Simulation summary

Within r2SCAN, ZrCuAuAl (space group P6_3mc) is found to have a colour CIELAB (L*) of 76, a colour CIELAB (a*) of -2, a colour CIELAB (b*) of -1 and a colour CIELAB (C*) of 3.

Ti3NbSe8 (space group R-3m) was studied in r2SCAN+rVV10, where its colour CIELAB (L*) equals 61, its colour CIELAB (a*) equals 16, its colour CIELAB (b*) equals 5 and its colour CIELAB (C*) equals 17.

Sc4Sb2PSe (space group P2/m) was studied in r2SCAN, where its colour CIELAB (L*) equals 68, its colour CIELAB (a*) equals 0.00, its colour CIELAB (b*) equals -5 and its colour CIELAB (C*) equals 5.

AcMgTlH (space group P4/nmm) was studied in r2SCAN, where its colour CIELAB (L*) equals 77, its colour CIELAB (a*) equals 0.00, its colour CIELAB (b*) equals -7 and its colour CIELAB (C*) equals 7.

Cu2SeCl2 (space group C2/c) was studied in r2SCAN, where its colour CIELAB (L*) equals 65, its colour CIELAB (a*) equals -6, its colour CIELAB (b*) equals 20 and its colour CIELAB (C*) equals 21.

Within r2SCAN, Ba3Ag3Zn8 (space group Immm) is found to have a colour CIELAB (L*) of 78, a colour CIELAB (a*) of 3, a colour CIELAB (b*) of 0.00 and a colour CIELAB (C*) of 3.

ZrNi2Pt (space group I-4m2) was studied in r2SCAN, where its colour CIELAB (L*) equals 79, its colour CIELAB (a*) equals -2, its colour CIELAB (b*) equals -3 and its colour CIELAB (C*) equals 3.

Within r2SCAN, DyPdSb (space group P6_3mc) is found to have a colour CIELAB (L*) of 74, a colour CIELAB (a*) of -2, a colour CIELAB (b*) of -2 and a colour CIELAB (C*) of 3.

Within r2SCAN, Li6LaPd2 (space group P4/mmm) is found to have a colour CIELAB (L*) of 81, a colour CIELAB (a*) of 3, a colour CIELAB (b*) of 6 and a colour CIELAB (C*) of 7.

Ni2PdZn8 (space group C2/m) was studied in r2SCAN, where its colour CIELAB (L*) equals 79, its colour CIELAB (a*) equals 1, its colour CIELAB (b*) equals -2 and its colour CIELAB (C*) equals 2.

Within r2SCAN, SnNbS2 (space group P-6m2) is found to have a colour CIELAB (L*) of 72, a colour CIELAB (a*) of 1, a colour CIELAB (b*) of 1 and a colour CIELAB (C*) of 1.

CaLaAgAu (space group F-43m) was studied in r2SCAN, where its colour CIELAB (L*) equals 76, its colour CIELAB (a*) equals 7, its colour CIELAB (b*) equals 13 and its colour CIELAB (C*) equals 14.

Sr3Cu4Au2 (space group C2/m) was studied in r2SCAN, where its colour CIELAB (L*) equals 75, its colour CIELAB (a*) equals 3, its colour CIELAB (b*) equals 0.00 and its colour CIELAB (C*) equals 3.

WMnRuAl (space group F-43m) was studied in r2SCAN, where its colour CIELAB (L*) equals 83, its colour CIELAB (a*) equals -2, its colour CIELAB (b*) equals -1 and its colour CIELAB (C*) equals 2.

Within r2SCAN+rVV10, NiIrSe4 (space group C2/m) is found to have a colour CIELAB (L*) of 74, a colour CIELAB (a*) of 3, a colour CIELAB (b*) of 5 and a colour CIELAB (C*) of 6.

Within r2SCAN+rVV10, HgSbAs (space group P3m1) is found to have a colour CIELAB (L*) of 86, a colour CIELAB (a*) of -3, a colour CIELAB (b*) of -1 and a colour CIELAB (C*) of 3.

Mg2Pd9Sn (space group P4/mmm) was studied in r2SCAN, where its colour CIELAB (L*) equals 83, its colour CIELAB (a*) equals 1, its colour CIELAB (b*) equals 0.00 and its colour CIELAB (C*) equals 1.

Y4Pd15Bi (space group P4/mmm) was studied in r2SCAN, where its colour CIELAB (L*) equals 76, its colour CIELAB (a*) equals 0.00, its colour CIELAB (b*) equals -6 and its colour CIELAB (C*) equals 6.

Within r2SCAN, Pt7InAs2 (space group I4/mmm) is found to have a colour CIELAB (L*) of 81, a colour CIELAB (a*) of 2, a colour CIELAB (b*) of 3 and a colour CIELAB (C*) of 4.

Within r2SCAN+rVV10, CuHg2GaSe4 (space group I-42m) is found to have a colour CIELAB (L*) of 63, a colour CIELAB (a*) of 2, a colour CIELAB (b*) of 7 and a colour CIELAB (C*) of 8.

Mg3ZrIr4 (space group P4/mmm) was studied in r2SCAN, where its colour CIELAB (L*) equals 81, its colour CIELAB (a*) equals -2, its colour CIELAB (b*) equals 7 and its colour CIELAB (C*) equals 7.

Ti2CoB2 (space group Cmmm) was studied in r2SCAN, where its colour CIELAB (L*) equals 76, its colour CIELAB (a*) equals -1, its colour CIELAB (b*) equals -4 and its colour CIELAB (C*) equals 4.

Within r2SCAN+rVV10, Ca3Pd4Bi8 (space group Pbam) is found to have a colour CIELAB (L*) of 81, a colour CIELAB (a*) of 0.00, a colour CIELAB (b*) of 7 and a colour CIELAB (C*) of 7.

Within r2SCAN, Sr2Pt4Ge3As (space group P-4m2) is found to have a colour CIELAB (L*) of 79, a colour CIELAB (a*) of 2, a colour CIELAB (b*) of 11 and a colour CIELAB (C*) of 12.